| formula | symmetry | case | theory | remark | result |
|---|---|---|---|---|---|
| rhombohedral SnIn$_2$Ni$_4$Ca | R-3m | - | HSE06 hybrid DFT | - | average DOS within approximately ±0.2 eV of the Fermi level 0.373 states/eV per atom |
| cubic GaMnIrFe | F-43m | - | DFT (PBEsol) | - | average DOS within approximately ±0.2 eV of the Fermi level 0.817 states/eV per atom; Fermi-surface average of v$_F$ 2.871 10⁵ m/s; near-E$_F$ spin polarization -23.94 %; isotropic shear modulus μ (Hill approximation) 70.52 GPa; VRH-averaged elastic modulus E 189.0 GPa; c$_{11}$ 230.2 GPa |
| La2PdNiSn2 | P-6m2 | - | DFT (PBEsol) | - | average DOS within approximately ±0.2 eV of the Fermi level 0.772 states/eV per atom; isotropic shear modulus μ (Hill approximation) 30.02 GPa; VRH-averaged elastic modulus E 79.46 GPa; c$_{11}$ 149.6 GPa; c$_{12}$ 90.86 GPa; c$_{13}$ 61.87 GPa |
| hexagonal ZrHfB$_4$ | P6/mmm | - | DFT-LDA | - | average DOS within approximately ±0.2 eV of the Fermi level 0.100 states/eV per atom |
| Ta3Fe | Pm-3n | - | DFT (PBEsol) | - | average DOS within approximately ±0.2 eV of the Fermi level 0.729 states/eV per atom; isotropic shear modulus μ (Hill approximation) 99.69 GPa; VRH-averaged elastic modulus E 261.6 GPa; c$_{11}$ 458.3 GPa; c$_{12}$ 118.7 GPa; c$_{44}$ 68.73 GPa |
| tetragonal PbSiAs$_2$ | I-42d | in the unit cell of CdSiAs$_2$ | LAK | - | average DOS within approximately ±0.2 eV of the Fermi level 0.151 states/eV per atom |
| tetragonal ZnSc$_2$GdN | P4/mmm | at a pressure of 10 GPa | LDA (VWN) | - | average DOS within approximately ±0.2 eV of the Fermi level 0.747 states/eV per atom; near-E$_F$ spin polarization -19.55 %; highest spin moment of any atom 6.966 μB |
| hexagonal Bi$_2$AuZr$_6$ | P-62m | - | WC | - | average DOS within approximately ±0.2 eV of the Fermi level 0.698 states/eV per atom |
| tetragonal NiTi$_2$Si$_2$ | P4/mbm | - | HSE06 hybrid DFT | - | average DOS within approximately ±0.2 eV of the Fermi level 0.349 states/eV per atom; isotropic shear modulus μ (Hill approximation) 113.5 GPa; VRH-averaged elastic modulus E 280.5 GPa; c$_{11}$ 308.9 GPa; c$_{12}$ 97.61 GPa; c$_{13}$ 129.1 GPa |
| NaAg2GeSi | I4mm | on the lattice of SrAg2GeSi | PBEsol+SOC | - | average DOS within approximately ±0.2 eV of the Fermi level 0.440 states/eV per atom |
| trigonal Pd$_2$LaCaAs$_2$ | P-3m1 | in the unit cell of BaLaPd$_2$As$_2$ | PBEsol+SOC | - | average DOS within approximately ±0.2 eV of the Fermi level 0.251 states/eV per atom |
| cubic Laves phase Co$_2$Nb | - | - | DFT-LDA | - | average DOS within approximately ±0.2 eV of the Fermi level 1.589 states/eV per atom |
| tetragonal Sn$_2$Mn | I4/mmm | - | HSE06 hybrid DFT | not the ground state; doubtful: it relaxed to a cell whose proportions differ from the given one's by over 8% | average DOS within approximately ±0.2 eV of the Fermi level 0.452 states/eV per atom; near-E$_F$ spin polarization -31.49 %; c$_{11}$ 77.15 GPa; c$_{12}$ 31.31 GPa; c$_{13}$ 41.68 GPa; c$_{33}$ 47.32 GPa |
| cubic Pd$_7$Ge | Fm-3m | - | N12-SX | - | average DOS within approximately ±0.2 eV of the Fermi level 0.713 states/eV per atom |
| Ti5N4 | I4/m | - | TM | - | average DOS within approximately ±0.2 eV of the Fermi level 0.541 states/eV per atom |
| trigonal Pt$_2$VTi$_3$Si$_3$ | P3m1 | - | rMS-RPBEl | doubtful: the average over energy may be far from the value at the Fermi level itself, and can even change the other way | average DOS within approximately ±0.2 eV of the Fermi level 0.682 states/eV per atom |